| compound | system | functional | remark | lowest-energy removal cost among the sites examined, any ligands taken off the surface [eV] |
|---|---|---|---|---|
| originally adsorbate-free amorphous InGaZnO₄ following an uptake of 12.0 HCl per nm² | removal of one surface atom as H2O(g), 1.16 nm² cell | rev-vdW-DF2//r2SCAN+rVV10 | not checked against measurements; a rebuilt layer, which a real surface needn't reach; an upper bound; one patch of a glass that a learned potential made | 1.26 |